First-principles data

An In atom (bonded to 6 O at 2.08 to 2.41 Å) in a-In–Ga–Zn–O with cation ratio In:Ga:Zn = 2:1:1 (defect-free, melt-quenched sample 2) was studied in LAK on r2SCAN geometries (remark: such values missed their lab check, which had only other elements; a learned potential made the glass), where its ¹¹⁵In quadrupolar coupling constant C_Q equals -244 MHz.
Within r2SCAN, an In atom (bonded to 6 O at 2.10 to 2.44 Å) in a-In–Ga–Zn–O with cation ratio In:Ga:Zn = 5:1:3 (defect-free, melt-quenched sample 2) (remark: such values missed their lab check, which had only other elements; a learned potential made the glass) is found to have a ¹¹⁵In quadrupolar coupling constant C_Q of 112 MHz and a ηQ of 0.58.
An In atom (bonded to 5 O at 2.12 to 2.15 Å) in amorphous In-Zn oxide (In:Zn = 2:1) (defect-free, quenched sample 2) was studied in LAK on r2SCAN geometries (remark: such values missed their lab check, which had only other elements; a learned potential made the glass), where its ¹¹⁵In quadrupolar coupling constant C_Q equals -114 MHz.
Within r2SCAN, an In atom (bonded to 5 O; 3.36 Å from the defect) at an O vacancy holding two H (charge 0; as two H on metals; the missing O was bonded to 1 In and 3 Zn; nearest metals Zn at 1.9 Å, Zn at 2.1 Å, Zn at 2.2 Å, In at 2.3 Å and Zn at 3.0 Å) in amorphous ternary oxide containing indium and zinc in a mole ratio of 1 to 3 (remark: such values missed their lab check, which had only other elements; a learned potential made the glass) is found to have a ¹¹⁵In quadrupolar coupling constant C_Q of 137 MHz and a ηQ of 0.59.
Within HSE06 on r2SCAN geometries, an In atom (bonded to 5 O at 2.06 to 2.30 Å) in amorphous ternary oxide containing indium and gallium in a mole ratio of 1 to 1 (defect-free, melt-quenched sample 2) (remark: such values missed their lab check, which had only other elements; a learned potential made the glass) is found to have a ¹¹⁵In quadrupolar coupling constant C_Q of -326 MHz.
Within LAK on r2SCAN geometries, an In atom (bonded to 5 O; 2.47 Å from the defect) at an O vacancy holding one H (charge +1; as H on metal; the missing O was bonded to 3 In; nearest metals In at 2.0 Å, In at 2.2 Å, In at 2.5 Å, In at 3.2 Å and In at 3.7 Å) in amorphous In2O3 (remark: such values missed their lab check, which had only other elements; a learned potential made the glass) is found to have a ¹¹⁵In quadrupolar coupling constant C_Q of 377 MHz.
Within HSE06 on r2SCAN geometries, an In atom (bonded to 5 O; 2.65 Å from the defect) at interstitial H (charge +1; as a hydroxyl; nearest metals In at 2.4 Å, In at 2.6 Å, Zn at 2.8 Å, Zn at 2.8 Å and Ga at 2.8 Å) in amorphous InGaZnO4 (cooled at 270 K/ps) (remark: such values missed their lab check, which had only other elements; a learned potential made the glass; the sign means little, as η is near 1) is found to have a ¹¹⁵In quadrupolar coupling constant C_Q of -270 MHz.
Within r2SCAN with semicore states, an In atom (bonded to 6 O at 2.11 to 2.39 Å) in a-In–Ga–Zn–O with cation ratio In:Ga:Zn = 3:1:1 (defect-free, melt-quenched sample 4) (remark: such values missed their lab check, which had only other elements; a learned potential made the glass) is found to have a ¹¹⁵In quadrupolar coupling constant C_Q of 258 MHz.
An In atom (bonded to 5 O at 2.07 to 2.16 Å) in a-In–Ga–Zn–O with cation ratio In:Ga:Zn = 3:1:2 (defect-free, melt-quenched sample 2) was studied in LAK on r2SCAN geometries (remark: such values missed their lab check, which had only other elements; a learned potential made the glass), where its ¹¹⁵In quadrupolar coupling constant C_Q equals -165 MHz.
Within LAK on r2SCAN geometries, an In atom (neighbours O at 2.10, 2.14, 2.16, 2.18, 2.19 and 2.27 Å; nearest metal Ga at 3.10 Å; 3.06 Å from the defect) at interstitial H (charge +1; as a hydroxyl; nearest metals Ga at 2.4 Å, Ga at 2.5 Å, In at 2.6 Å, In at 2.9 Å and In at 3.1 Å) in amorphous ternary oxide containing indium and gallium in a mole ratio of 1 to 2 (remark: such values missed their lab check, which had only other elements; a learned potential made the glass; the sign means little, as η is near 1) is found to have a ¹¹⁵In quadrupolar coupling constant C_Q of -143 MHz and a ηQ of 0.97.
Within HSE06 on r2SCAN geometries, an In atom (bonded to 5 O and 1 H; to 5 O without the defect; 2.07 Å from the defect) at an O vacancy holding two H (charge 0; as two H on metals; the missing O was bonded to 1 In and 2 Zn; nearest metals Zn at 2.2 Å, In at 2.2 Å, Zn at 2.4 Å, In at 2.9 Å and Zn at 3.2 Å) in amorphous In-Ga-Zn oxide (In:Ga:Zn = 2:1:3) (remark: such values missed their lab check, which had only other elements; a learned potential made the glass) is found to have a ¹¹⁵In quadrupolar coupling constant C_Q of -206 MHz.
Within HSE06 on r2SCAN geometries, an In atom (bonded to 5 O at 2.05 to 2.40 Å) in a-In–Ga–Zn–O with cation ratio In:Ga:Zn = 3:2:1 (defect-free, melt-quenched sample 1) (remark: such values missed their lab check, which had only other elements; a learned potential made the glass) is found to have a ¹¹⁵In quadrupolar coupling constant C_Q of 196 MHz.
Within r2SCAN with semicore states, an In atom (bonded to 6 O at 2.04 to 2.49 Å) in amorphous ternary oxide containing indium and zinc in a mole ratio of 1 to 1 (defect-free, melt-quenched sample 4) (remark: such values missed their lab check, which had only other elements; a learned potential made the glass) is found to have a ¹¹⁵In quadrupolar coupling constant C_Q of -349 MHz.
Within HSE06 on r2SCAN geometries, an In atom (neighbours O at 2.05, 2.07, 2.09 and 2.11 Å; H at 1.93 Å; nearest metal Zn at 3.11 Å; 1.93 Å from the defect) at interstitial H (charge -1; as H on metal; nearest metals In at 1.9 Å, In at 2.3 Å, Zn at 2.6 Å, Zn at 2.9 Å and In at 3.2 Å) in amorphous ternary oxide containing indium and zinc in a mole ratio of 5 to 1 (remark: such values missed their lab check, which had only other elements; a learned potential made the glass; usually not the lowest form at this charge) is found to have a ¹¹⁵In quadrupolar coupling constant C_Q of 226 MHz and a ηQ of 0.38.
An In atom (bonded to 6 O at 2.15 to 2.26 Å) in a-In–Ga–Zn–O with cation ratio In:Ga:Zn = 10:1:1 (defect-free, melt-quenched sample 3) was studied in r2SCAN (remark: such values missed their lab check, which had only other elements; a learned potential made the glass), where its ¹¹⁵In quadrupolar coupling constant C_Q equals -132 MHz and its ηQ equals 0.86.
Within HSE06 on r2SCAN geometries, an In atom (bonded to 6 O; 2.82 Å from the defect) at interstitial H (charge +1; as a hydroxyl; nearest metals In at 2.6 Å, In at 2.6 Å, Ga at 2.8 Å, In at 2.8 Å and In at 3.2 Å) in amorphous ternary oxide containing indium and gallium in a mole ratio of 3 to 1 (remark: such values missed their lab check, which had only other elements; a learned potential made the glass; includes a lasting rearrangement of the glass) is found to have a ¹¹⁵In quadrupolar coupling constant C_Q of 280 MHz.
Within r2SCAN, an In atom (bonded to 5 O; 2.78 Å from the defect) at interstitial H (charge -1; as a hydroxyl; nearest metals Zn at 2.5 Å, Zn at 2.5 Å, Zn at 2.6 Å, Ga at 2.7 Å and In at 2.8 Å) in amorphous In-Ga-Zn oxide (In:Ga:Zn = 1:1:2) (remark: such values missed their lab check, which had only other elements; a learned potential made the glass; metals trap two of the electrons, and in HSE06 such forms are almost never as stable as charge +1; includes a lasting rearrangement of the glass) is found to have a ¹¹⁵In quadrupolar coupling constant C_Q of 249 MHz and a ηQ of 0.89.
Within LAK on r2SCAN geometries, an In atom (bonded to 6 O; 3.61 Å from the defect) at an O vacancy holding two H (charge +2; as one H on metal and a hydroxyl; the missing O was bonded to 2 In, 1 Ga and 1 Zn; nearest metals Ga at 1.7 Å, In at 2.2 Å, Zn at 2.6 Å, In at 2.7 Å and Ga at 3.7 Å) in a-In–Ga–Zn–O with cation ratio In:Ga:Zn = 1:3:2 (remark: such values missed their lab check, which had only other elements; a learned potential made the glass) is found to have a ¹¹⁵In quadrupolar coupling constant C_Q of 227 MHz.
Within HSE06 on r2SCAN geometries, an In atom (bonded to 5 O; 2.49 Å from the defect) at interstitial H (charge -1; as H on metal; nearest metals In at 1.9 Å, Zn at 1.9 Å, Zn at 2.4 Å, In at 2.5 Å and Ga at 3.2 Å) in amorphous In-Ga-Zn oxide (In:Ga:Zn = 5:1:6) (remark: such values missed their lab check, which had only other elements; a learned potential made the glass; usually not the lowest form at this charge) is found to have a ¹¹⁵In quadrupolar coupling constant C_Q of 125 MHz.
An In atom (bonded to 7 O at 2.15 to 2.40 Å) in a-In–Ga–Zn–O with cation ratio In:Ga:Zn = 4:2:3 (defect-free, melt-quenched sample 3) was studied in HSE06 on r2SCAN geometries (remark: such values missed their lab check, which had only other elements; a learned potential made the glass), where its ¹¹⁵In quadrupolar coupling constant C_Q equals -127 MHz.
An In atom (bonded to 5 O; 3.62 Å from the defect) at an O vacancy (charge 0; the missing O was bonded to 2 In, 1 Ga and 1 Zn; nearest metals Ga at 1.3 Å, In at 2.0 Å, In at 2.4 Å, Zn at 2.5 Å and In at 3.5 Å) in a-In–Ga–Zn–O with cation ratio In:Ga:Zn = 4:1:1 was studied in HSE06 on r2SCAN geometries (remark: such values missed their lab check, which had only other elements; a learned potential made the glass), where its ¹¹⁵In quadrupolar coupling constant C_Q equals 218 MHz.
Within LAK on r2SCAN geometries, an In atom (bonded to 5 O; 3.71 Å from the defect) at interstitial H (charge -1; as H on metal; nearest metals In at 1.8 Å, Ga at 2.7 Å, In at 2.9 Å, Ga at 3.3 Å and Ga at 3.7 Å) in a-In–Ga–Zn–O with cation ratio In:Ga:Zn = 2:2:1 (remark: such values missed their lab check, which had only other elements; a learned potential made the glass; usually not the lowest form at this charge; includes a lasting rearrangement of the glass) is found to have a ¹¹⁵In quadrupolar coupling constant C_Q of -310 MHz.
An In atom (bonded to 5 O and 1 H; to 6 O without the defect; 1.96 Å from the defect) at an O vacancy holding two H (charge +2; as one H on metal and a hydroxyl; the missing O was bonded to 3 In and 1 Ga; nearest metals In at 2.1 Å, Ga at 2.1 Å, In at 2.4 Å, In at 2.6 Å and In at 3.3 Å) in amorphous ternary oxide containing indium and gallium in a mole ratio of 2 to 1 was studied in HSE06 on r2SCAN geometries (remark: such values missed their lab check, which had only other elements; a learned potential made the glass; the sign means little, as η is near 1), where its ¹¹⁵In quadrupolar coupling constant C_Q equals 148 MHz.
Within LAK on r2SCAN geometries, an In atom (bonded to 5 O and 1 H; to 6 O without the defect; 1.93 Å from the defect) at an O vacancy holding one H (charge +1; as H on metal; the missing O was bonded to 1 In and 2 Zn; nearest metals Zn at 1.8 Å, In at 2.0 Å, Zn at 3.0 Å, Zn at 3.1 Å and Ga at 3.1 Å) in a-In–Ga–Zn–O with cation ratio In:Ga:Zn = 1:1:4 (remark: such values missed their lab check, which had only other elements; a learned potential made the glass) is found to have a ¹¹⁵In quadrupolar coupling constant C_Q of 78 MHz.